compound & space group & system & method & remark & result \\
\hline
bare C54-TiSi2(001) & - & F atom (in F3S; bonded to S; F-S 1.59 Å; one of 2 alike) of reacted SF6 (split into F3S (on Si) and 3 × F (on Ti)), coverage 0.64 per nm² & PBEsol ΔSCF on r2SCAN+rVV10 geometries & its lab check passed, but had no case like this; the thin slab distorts; the surface is metastable, as it has a lower form; other products may be lower & binding energy of the F 1s photoemission line (zero at the Fermi level, calibrated using one measured line) 686.32 eV \\
4H-carborundum & - & vacancy-N pair (Va$_{\mathrm{C}}$–N$_{\mathrm{C}}$), lowest-energy configuration for each charge state & HSE06 hybrid DFT & not checked against measurements & algebraically smallest eigenvalue of P$_{ij}$, the elastic dipole tensor, in the +1 charge state with E$_{F}$ at the valence-band edge (positive if the crystal expands) -15.3 eV; second-largest principal value of the elastic dipole tensor P$_{ij}$ at q = +1 with the Fermi level at the valence band edge (positive sign for expansion) -14.9 eV; largest principal value of the elastic dipole tensor in charge state +1 with the Fermi level at the VBM (positive for lattice expansion) 8.6 eV \\
pristine p(2×2)-reconstructed Si(100) with buckled dimers & - & Al atom (bonded to C and 2 Cl, and to Si of the surface) of intact adsorbed AlMeCl2, adsorbed at a surface density of 0.85 × 10¹⁴ per cm² & r2SCAN ΔSCF on r2SCAN+rVV10 geometries & its lab check passed, but had no case like this; its calibration, in a metal, may not carry over; at best metastable, as a reacted form is lower & Al 2p3/2 BE (vs. E$_{vac}$ of the adsorbate-free surface, one-point calibration to experiment) 79.39 eV \\
aqueous cleavage of the Si-O bond of Si(OH)3-OSi(OH)3 (a cluster model of SiO2) by water (helped by NH4⁺) & - & microsolvated by 3 extra waters, 1 mol/L etchant, associative route & LC-ωPBE-D3(BJ)/SMD//B3LYP-D4 & this method missed its lab check; the change with temperature is unreliable & log10 k (Eyring, per bond, k in s⁻¹, 80 °C, 1 M etchant) -1.3 \\
gaseous TiCl4(PMe3)⁻ & - & doublet, anion of: tetrachloro(trimethylphosphine)titanium & ωB97X-D3(BJ) & - & Hirshfeld charge q(Ti) 0.20 e; algebraically smallest Hirshfeld charge of an individual chlorine atom -0.37 e; maximum Hirshfeld partial charge among the Cl atoms -0.30 e; Hirshfeld charge on the trimethylphosphine ligand 0.07 e; spin population (Hirshfeld) of the titanium atom 0.89; unpaired spin population on each chlorine from Hirshfeld analysis 0.03 \\
gas-phase reaction Y(EtCp)3 + HF → Y(EtCp)2F + EtCpH & - & - & transition-state theory on r2SCAN-D4//PBE0-D3(BJ) & not checked against measurements; the reactants first form a complex; the barrier from the reactants' complex may be much higher & log10 of the pseudo-first-order rate constant in s⁻¹ at 100 Pa of co-reactant and 300 °C 6.5; log10 of the pseudo-first-order rate constant in s⁻¹ at 100 Pa of co-reactant and 400 °C 5.9 \\
otherwise H-saturated Si(001)(2×1) & - & reaction GeH4(g) → GeH3* + H* (dissociative adsorption; GeH3 goes to the Ge atom and H to the Si atom) at the two atoms of one dimer (bare Si and bare Ge), A = 2.36 nm² per surface cell & r2SCAN+rVV10 & - & bond distance of the new Ge-Ge bond in the product state 2.42 Å; H-Si bond length of the newly formed bond in the product 1.49 Å \\
amorphous In-Ga-Zn-O (In:Ga:Zn = 2:2:1) & - & O atom (bonded to 2 In and 1 Ga; 2.47 Å from the defect) at interstitial H (charge -1; as a hydroxyl; nearest metals Ga at 2.7 Å, In at 2.7 Å, In at 2.8 Å, In at 2.9 Å and In at 3.1 Å) & r2SCAN meta-GGA & not checked against measurements; a learned potential made the glass; metals trap two of the electrons, and in HSE06 such forms are almost never as stable as charge +1; without the cell's charged background, about 0.2 eV higher per unit of positive charge; with the core hole its sign may differ & initial-state ΔBE(O 1s) vs. the O mean in the defect-free film -0.13 eV; change in the atom's initial-state O 1s binding energy on introducing the defect -0.08 eV \\
gaseous AlCl(NH2)2 & - & name: diamidochloroaluminium & CCSD(T)//ωB97X-D3(BJ) & not checked against measurements & first adiabatic ionization energy 9.50 eV \\
reaction H2O* + O* → 2 OH* on Ru/Si-terminated CsCl-type RuSi(110) & - & - & rev-vdW-DF2 & - & stretched O-H bond length in the TS geometry (bond breaking) 1.18 Å; H-O separation at the saddle point for the nascent bond 1.29 Å; imaginary frequency of the transition state (magnitude, rigid slab) 727 1/cm; net Bader charge on the adsorbate in the activated complex -1.48 e; ZPE correction to the forward barrier -0.09 eV \\
gas-phase dissociation Ga(O)Me → GaO + CH3 & - & - & PBE0-D3(BJ)//ωB97X-D3(BJ) & not checked against measurements & bond cleavage energy at 0 K 2.83 eV \\
HBr/β-Ga$_{2}$O$_{3}$(010) (reconstructed, initially bare, HBr coverage 0.7 nm⁻²) & - & surface area of 1.37 nm² per cell & r2SCAN+rVV10 & - & valence band maximum of the slab's upper half relative to vacuum -7.09 eV; E$_{LUMO}$ − E$_{vac}$ for the upper half of the slab -4.47 eV \\
dinickel silicide (Ni$_{2}$Si) & Pnma & vacant Ni site (Va$_{\mathrm{Ni}}$), 4c Ni position, closest atom Si at 2.32 Å & PBEsol + defect scattering theory & not checked against measurements & direction-averaged residual resistivity per atomic percent in the dilute limit 9.91 μΩ cm per at.% \\
iridium (Ir) & Fm$\bar{3}$m & (111)[11$\bar{2}$] shear with a fixed superimposed hydrostatic pressure of 8 GPa, other stresses relaxed to their hydrostatic values, stress and strain in excess of the hydrostatic preload & r2SCAN meta-GGA & - & true shear stress τ at γ = 1.4% 3.13 GPa; true shear stress τ at γ = 3.5% 7.66 GPa; true shear stress τ at γ = 7% 14.2 GPa; true shear stress τ at γ = 10.5% 19.2 GPa \\
Al$_{7}$BN$_{8}$ & Cm & B-site Na (Na$_{\mathrm{B}}$), ordered alloy, chemical potentials referenced to the elemental phases & HSE06 hybrid DFT & not checked against measurements & defect formation energy E^f for a mid-gap Fermi level 1.59 eV; favored charge state for the Fermi level at the gap center -2 e; defect formation energy of the +1 charge state for E$_{F}$ at the valence band edge 3.98 eV; defect formation energy of the 0 charge state for E$_{F}$ at the valence band edge 4.52 eV; defect formation energy of the -1 charge state for E$_{F}$ at the valence band edge 5.36 eV; defect formation energy of the -2 charge state for E$_{F}$ at the valence band edge 6.64 eV \\
pre-reactive complex for C$_{6}$H$_{5}$NH$_{2}$ + cyclo-(OSiH$_{2}$OSiH$_{2}$OSiH$_{2}$OSiH$_{2}$) → C$_{6}$H$_{5}$NHSiH$_{2}$OSiH$_{2}$OSiH$_{2}$OSiH$_{2}$OH (gas phase) & - & singlet; second reactant: a molecular model of a siloxane ring of four Si; surface modeled: silica & ωB97M-V//ωB97X-D3(BJ) & not checked against measurements & H − H(separated reactants) at 298 K -31.4 kJ mol⁻¹ \\
monoclinic (P21/c) ZrO2 with Sc on 6.25% of the cation sites, compensating vacancies on 1.56% of the O sites and uncompensated vacancies on 1.56% of the O sites & - & stress-free, one quasi-random Zr30Sc2O62 cell & r2SCAN+rVV10 & not checked against measurements & Hill average of the bulk modulus, K$_{H}$ 167 GPa; arithmetic mean of the Voigt and Reuss shear moduli 88 GPa \\
Co & P63/mmc & cleavage through a sheet of Sc on Co sites in the (0001) plane, 4.78 Sc per nm² or 1 per 4 primitive cells of the plane, neutral cell, cut between atomic planes 1.98 Å apart, with Sc on the relaxed surface after cleaving & DFT (PBEsol) & - & Bader charge on Sc 1.30 e; nearest Sc–Co separation 2.585 Å; z(Sc) − z(topmost host atom) 0.80 Å; magnetic moment on the Sc atom 0.24 Bohr magnetons \\
chlorine abstraction from CpTiCl3* by AlH$_{2}$* to yield CpTiCl2* and AlH$_{2}$Cl* on the Al-terminated (110) surface of γ-TiAl & - & - & harmonic transition-state theory on r2SCAN+rVV10//rev-vdW-DF2 & the same calculation in rev-vdW-DF2 missed its lab check on barriers; a bond is so stretched that an adsorbate may be little more than its pieces; the energy of spin polarization is rev-vdW-DF2's; the slab's lower magnetic state isn't used & common logarithm of the rate constant of the back reaction in s⁻¹ per site, at 300 °C and unit coverages -1.2 \\
amorphous HfO$_{2}$ capacitor with TiN(001) electrodes and 5.2 excess O atoms per nm² & - & Hf atom (bonded to 6 O at 1.99 to 2.24 Å and 1 Cl at 2.90 Å; bonded to the added Cl; 3.0 Å into the amorphous HfO2 from the electrode's outer plane) at Cl on N's site (in the electrode's outer plane) in a stack & r2SCAN ΔSCF & atoms' shifts narrowly missed their lab check; one small model of the interface; the stack has a lower, rebuilt form; includes a wider rearrangement of the stack; atoms move off their sites; the oxide's binding energies are probably too high & Hf 4f core-level shift relative to the free HfF$_{4}$ molecule (solid BE from E$_{F}$, molecular BE from E$_{vac}$) -8.44 eV \\
LuNi4P2 & P42/mnm & r2SCAN structure & HSE06 hybrid DFT & - & areal ballistic conductance for transport normal to the (001) plane 0.445 ×10¹⁵ S/m²; areal ballistic conductance for transport normal to the (100) plane 0.496 ×10¹⁵ S/m²; areal ballistic conductance for transport normal to the (110) plane 0.509 ×10¹⁵ S/m²; areal ballistic conductance for transport normal to the (101) plane 0.466 ×10¹⁵ S/m²; areal ballistic conductance for transport normal to the (111) plane 0.474 ×10¹⁵ S/m² \\
ruthenium metal (Ru) & P6$_{3}$/mmc & free-standing (11$\bar{2}$0) slab, 0.68 nm thick,, thickness of 5 atomic planes & RPBE on rescaled r2SCAN geometries & this method missed its lab check on elements' work functions & workfunction ϕ 4.30 eV \\
Ni + Br system (two neutral atoms in free space) & - & lowest-lying state found, unrestricted orbitals & scalar-relativistic r2SCAN & - & spin-squared expectation value ⟨S²⟩ at 0.6 Å 0.75; spin-squared expectation value ⟨S²⟩ at 0.7 Å 0.76; spin-squared expectation value ⟨S²⟩ at 0.8 Å 0.76; spin-squared expectation value ⟨S²⟩ at 0.9 Å 0.75; spin-squared expectation value ⟨S²⟩ at 1 Å 0.76; spin-squared expectation value ⟨S²⟩ at 1.1 Å 0.75 \\
α-cristobalite SiO2(101) with 4.9 single silanols per nm² & - & O atom (in C4H10AlO; bonded to C and Al; accepting an H bond from O) of the adsorbed product of the step O-H* + AlMe2(OiPr) → O-AlMe(OiPr)* + CH4, coverage 0.61 per nm² & PBEsol ΔSCF on r2SCAN+rVV10 geometries & not checked against measurements; the product may have lower forms & O 1s core-electron binding energy shift (ΔCEBE) from O bonded to both C and Al in an isolated (CH3)2AlOCH(CH3)2 molecule -0.07 eV \\
rutile TiO2 with 2 Al for Ti and 1 O vacancy in 8 formula units & - & lowest arrangement found, (100) film at -2% biaxial strain, space group P1, the ideal rutile cell's axes & PBEsol on r2SCAN+rVV10 geometries & not checked against measurements & mean Born effective charge Z*$_{aa}$ of O -2.60 e; mean oxygen dynamical effective charge along the b axis -2.47 e; mean oxygen Born dynamical charge along c -3.03 e \\
aluminum impurity at the Σ5 (210)[001] symmetric tilt boundary in fcc rhodium & - & number of solute atoms per unit GB area = 1.24 nm⁻² & r2SCAN meta-GGA & this method missed its lab check & min. E$_{seg}$, E(most stable segregation site) − E(most stable site in bulk Rh) -0.28 eV \\
short-circuited Ta(110)/Pca2_1-ZrO$_{2}$(001)/Ta(110) heterostructure & - & 8 cation layers thick, bcc Ta strained to match the film, single domain with abrupt interfaces, polarization relative to cubic fluorite & PBEsol on r2SCAN+rVV10 geometries & the same calculation in HSE06 missed its lab check & electron injection barrier at the electrode from which the polarization points away 0.88 eV; Schottky barrier for electrons Φ$_{Bn}$ (P toward the contact) 1.04 eV; hole SBH at the interface on the tail side of the polarization vector 2.99 eV; hole Schottky barrier height with polarization pointing toward the interface 2.83 eV \\
homogeneous gas reaction in which SiBr$_{4}$ and SiH$_{2}$Cl$_{2}$ swap ligands to yield SiBr$_{3}$Cl and SiH$_{2}$BrCl & - & - & CCSD(T)//ωB97X-D3(BJ) & not checked against measurements; its basis overbinds saddles with such heavy atoms, so the barrier is probably too low & activation enthalpy at 298 K relative to the separated reactants on the singlet surface 191.3 kJ mol⁻¹ \\
hafnium metal (Hf) & P6$_{3}$/mmc & O hopping between interstitial positions, highest-D direction, near-isotropic, exposed to H$_{2}$O and H$_{2}$ each at 1 bar, Henrian behavior and no compound precipitation assumed & RPBE + harmonic transition-state theory on rescaled r2SCAN geometries and vibrations & the same calculation in r2SCAN missed its lab check on diffusivities; beyond the dilute limit, so only a formal value & log₁₀[Φ/(atoms m⁻¹ s⁻¹)] at 100 °C 32.9; log₁₀[Φ/(atoms m⁻¹ s⁻¹)] at 400 °C 27.3; log₁₀[Φ/(atoms m⁻¹ s⁻¹)] at 800 °C 24.9 \\
cubic rocksalt (B1) AlN with 2.08% boron substitution on the cation sublattice & - & cell and ions relaxed to zero stress, single Al$_{47}$BN$_{48}$ SQS cell & r2SCAN+rVV10 & not checked against measurements & a-axis lattice constant 4.036 Å \\
C-substituted Si$_{3}$Ge (P-4m2, 2.08% of Si atoms replaced, dopant density 7.5×10²⁰ cm⁻³) & - & ordered alloy, periodic array of neutral dopants, site beside 4 Si, at the undoped r2SCAN lattice, site symmetry -42m, no spin-orbit coupling & TASK on r2SCAN geometries & not checked against measurements; another form is close in energy, and other methods may prefer it & electron–dopant scattering potential (rms matrix element × cell volume) for states 0.57 Å⁻¹ apart and 0.21 eV from the band edge 67 eV Å³ \\
Zr + Xe system (two neutral atoms in free space) & - & lowest state found, φ defined by V(r) = (Z_1Z_2e²/4πε_0r)φ(r) & scalar-relativistic r2SCAN & not checked against measurements; r2SCAN's free Zr atom has a configuration that isn't the lowest in CCSD(T) & screening function at r = 1.1 Å 0.00669; screening function at r = 1.2 Å 0.00508; screening function at r = 1.3 Å 0.00388; screening function at r = 1.4 Å 0.00294; screening function at r = 1.5 Å 0.00220; screening function at r = 1.6 Å 0.00165 \\